Computed values

## substitutional N at the O site in a-InGaZnO with In:Ga:Zn = 2:3:1, host O site with Ga/Zn/In/In neighbours originally at 1.86/2.05/2.10/2.30 Å, EF at CB minimum, w.r.t. ½N₂ and ½O₂
HISS results
remark: a learned potential made the glass; not checked against measurements, and a related check on crystals missed; a single hole may be bound too weakly; one site in one model
charged-state formation energy (q = 0): 5.31 eV